Calculated properties

## monoclinic hafnia, substitutional W impurity at the Hf site, charge 0, spin 1, about C1 symmetry, nucleus: W with 7 O at 2.02 to 2.19 Å, part of the defect and with the most spin
HSE06 hybrid DFT results
remark: transition-metal guests' couplings missed their lab check; much of the isotropic part may be the PAW potential's error; the PAW potential made test molecules' isotropic parts too large; the orbital term is left out, and may be large; the isotropic part lacks core polarization; in a test radical the isotropic part was over 25% off the all-electron value
principal ¹⁸³W hyperfine value (smallest in size): -159 MHz
principal ¹⁸³W hyperfine value (middle in size): -179 MHz
principal ¹⁸³W hyperfine value (largest in size): -198 MHz

## reaction Ir(cod)(Cp)* → Ir(cyclo[CCHCHCHCH])(cod)* + H* on Ir(211), cod: 1,5-cyclooctadiene
rev-vdW-DF2 results
remark: this method missed its lab check
activation barrier from the adsorbed reactant: 0.69 eV
energy of the transition state relative to the gas-phase reactant: -1.49 eV

## gas-phase dissociative electron attachment e⁻ + CHCl=CHCl → CHClCH + Cl⁻, parent molecule: (Z)-1,2-dichloroethylene
r²SCAN-D4//ωB97X-D3(BJ) results
remark: not checked against measurements
thermochemical threshold energy at 0 K: 0.33 eV

## Heusler LiPd2Ge, cell and coordinates from the r²SCAN meta-GGA
r²SCAN + spin-orbit coupling results
remark: the lattice has imaginary phonons at 295 K in one or more functionals
mean Fermi velocity: 8.30 ×10⁵ m/s

## bare W(110) slab, reaction Hf(OtBu)4 → C16H35HfO4* + H* (by C-H scission; Hf(OtBu)4 = tetrakis(tert-butoxo)hafnium) at a full inhibitor layer of ethanol (bound by EtOH → C2H5O* + ½ H2; 6.7 per nm²), A = 1.48 nm², P = 10 Pa
transition-state theory on optB88-vdW//r²SCAN+rVV10 results
remark: not checked against measurements; an unconfirmed saddle; with estimated vibrations
Arrhenius activation energy of the reaction from the adsorbed state (250 °C): 2.55 eV
log10 of the rate constant of the reaction from the adsorbed state in s⁻¹ (250 °C): -14.8
log10 of the reaction probability per collision (250 °C): -26.1

## ZrSi2 (space group Cmcm), (111) surface, outer planes as cut: Zr/Zr/Si/Si2 at depths of 0.0/0.7/0.9/1.7 Å, axes: 3.7 × 14.8 × 3.7 Å
rev-vdW-DF2 results
remark: not checked against measurements
work function: 3.24 eV
measured: ZrSi2 (Cmcm): work function 3.9 eV (approximate mid-value of reported values)

## monoclinic (P21/c) Hf0.5Zr0.5O2 with Y on 12.5% of the cation sites, Ge on 6.25% of the cation sites and compensating vacancies on 3.12% of the O sites, stress-free, one quasi-random Hf13Zr13Y4Ge2O62 cell
r2SCAN meta-GGA results
remark: not checked against measurements
energy relative to the polar Pca21 phase: -25.0 meV per formula unit

## ordered Hf0.5Zr0.5O2 (space group No. 7), substitutional C impurity at the O site, polar orthorhombic phase, Hf and Zr in alternate (001) planes, charge -1, spin 1/2, on the O site with 2 Hf and 2 Zr at a mean 2.19 Å, about C1 symmetry, nucleus: C with 2 Hf at 2.14 to 2.23 Å and 2 Zr at 2.19 to 2.21 Å, part of the defect and with the most spin
HSE06 hybrid DFT results
remark: this charge is never the stable one
isotropic ¹³C hyperfine coupling a: 28.8 MHz
axial ¹³C hyperfine coupling b (A∥ = a + 2b): 58.2 MHz
net spin on the atom (in its Voronoi cell): 0.669 electrons
net s spin on the atom (in its PAW sphere): 0.016 electrons
net p spin on the atom (in its PAW sphere): 0.338 electrons

## bare hexagonal La2O3(0001), reaction La(hfac)3* + 3 H* (on O) → La vacancy holding 3 H + La(hfac)3(g) at a top La atom (originally bonded to 6 O), 1.20 nm² cell
ωB97M-V//r²SCAN+rVV10 results
remark: not checked against measurements; a state may be metastable; crowded by its periodic images
desorption energy of the etch product: 5.38 eV

## bare Ru(0001), tricarbonyl(trimethylenemethane)ruthenium adsorbed, 1.01 nm² cell
r²SCAN+rVV10 results
remark: the adsorbed molecule has a nearly broken bond
molecular adsorption energy (negative if bound): -4.17 eV

## gaseous Ta(NEt)F3
PBE0-D3(BJ) results
dipole moment: 1.35 D
HOMO energy: -7.79 eV
calculated HOMO-LUMO gap: 6.96 eV
zero-point energy: 203.2 kJ/mol
standard entropy at 298 K: 409 J/(mol K)
harmonic wavenumber of the strongest infrared band: 675 cm-1

## CuAu-I ordered In0.5Ga0.5As (space group No. 115), substitutional Cu impurity at the Ga site, In and Ga in alternate (001) planes (the real alloy is mostly random), charge -2, atom: Ga with 4 As at 2.43 to 2.50 Å, 4.1 Å from the defect
r2SCAN meta-GGA results
Bader charge of Ga (ground state): 0.66 e
change in the Bader charge of Ga (from the perfect crystal): -0.02 e

## gaseous Al(iPr), name: isopropylaluminium
ωB97X-D3(BJ) results
Hirshfeld charge on the Al atom: 0.24 e
Hirshfeld charge on the isopropyl ligand: -0.24 e

## Al3Sc (scandium trialuminide) (space group No. 221), C atoms randomly occupying interstitial sites, c = 2.9/100 per lattice site, no phonons, direction-averaged
PBEsol + Kubo-Greenwood results
remark: not checked against measurements
residual resistivity: 30.7 μΩ cm
residual resistivity per defect concentration: 11 μΩ cm per % of sites

## Hf0.5Zr0.5O2, tetragonal, S.G. P42/nmc, 9.38% of cation sites occupied by Ce, no applied stress, one SQS realization with cell contents Zr15Hf14Ce3O64
r²SCAN+rVV10 results
mean Bader charge of Ce: 2.42 e
mean Bader charge of Hf: 2.73 e
mean Bader charge of Zr: 2.70 e
mean Bader charge of O: -1.34 e

## aqueous oxidation of the Si-H bond of Si(AsH2)(SiH3)(OH)-H (a cluster model of silicon with arsenic) by HO2⁻, reactants plus 3 explicit H2O, etchant conc. 1 M, multistep oxidative route
LC-ωPBE-D3(BJ)/SMD//B3LYP-D4 results
remark: this method missed its lab check; the change with temperature is unreliable
log10 of the Eyring rate per bond in s⁻¹ (80 °C, 1 mol/L of etchant): -2.1

## gaseous MoS3, name: molybdenum trisulfide
CCSD(T)//ωB97X-D3(BJ) results
remark: not checked against measurements
adiabatic ionization energy (the cation is rearranged): 8.79 eV
vertical electron affinity: 3.04 eV
adiabatic electron affinity: 3.47 eV
anion vertical detachment energy: 3.99 eV

## bare Mo(110), reaction [C5H7O2]* + Ru(EtCp)2 → EtCp* + [C5H7O2]Ru(EtCp)* (Ru(EtCp)2 = bis(ethylcyclopentadienyl)ruthenium) at a full inhibitor layer of acetylacetone (enol) (bound by Hacac → C5H7O2* + ½ H2; 3.3 per nm²), 1.54 nm² cell
r²SCAN+rVV10 results
remark: not checked against measurements; from a constrained structure, not a true saddle
transition-state energy (relative to the separated reactants): 4.89 eV
activation barrier (from the adsorbed state): 5.57 eV

## two-atom system of uncharged C and Co in free space, lowest state found, impact parameter b = 0, vs. Ecm
scalar-relativistic CCSD(T) results
remark: not checked against measurements
distance of closest approach (at 1000 eV): 0.338 Å
distance of closest approach (at 3000 eV): 0.2097 Å

## amorphous InGaZnO4 of low density (4.75 g/cm³), In atom (bonded to 5 O; 2.56 Å from the defect) at an O vacancy (charge +2; the missing O was bonded to 3 In; nearest metals In at 2.2 Å, In at 2.3 Å, In at 2.6 Å, Ga at 3.3 Å and Zn at 3.7 Å)
HSE06 on r²SCAN geometries results
remark: such values missed their lab check, which had only other elements; a learned potential made the glass; includes a lasting rearrangement of the glass
quadrupole coupling C_Q of ¹¹⁵In: 377 MHz

## the reaction cyclo[CH2CH2CH2CH2CH2CH2]* → cyclo[CH2CH2CH2CH2CH2CH]* + H* on Si-terminated Mo5Si3(110)
harmonic transition-state theory on rev-vdW-DF2 results
remark: this method missed its lab check on barriers; no saddle was found on the path
log10 of the forward rate constant in s⁻¹ (200 °C): 2.6
log10 of the forward rate constant in s⁻¹ (300 °C): 4.3
log10 of the forward rate constant in s⁻¹ (400 °C): 5.5
log10 of the backward rate constant in s⁻¹ (300 °C, per site at unit coverages): 3.1
log10 of the reaction probability per collision from the gas (300 °C): -6.9

## ScAl7N8 (space group Cm), Mo on Al's site, an ordered alloy, on the 2a site with 4 N neighbours at a mean 1.91 Å
HSE06 hybrid DFT results
remark: less sure for a partly filled d or f shell; the host's gap may be too narrow
transition level above valence band (+3/+2): 1.11 eV
transition level below conduction band (+3/+2): 4.27 eV
transition level above valence band (+2/+1): 1.86 eV
transition level below conduction band (+2/+1): 3.51 eV
transition level above valence band (+1/0): 3.49 eV
transition level below conduction band (+1/0): 1.89 eV

## transition state of the gas-phase oxidative addition Ir(acac)(CO)2 + SiH4 → IrH(SiH3)(acac)(CO)2, singlet path; acac: acetylacetonate
ωB97X-D3(BJ) results
magnitude of the imaginary frequency: 189 cm-1
total Hirshfeld charge on the first reactant's atoms: 0.03 e

## gaseous [FeI2]2
r²SCAN-D4//PBE0-D3(BJ) results
remark: a ground state's spin is unsure
energy of the nonet relative to the singlet: 22.1 kJ/mol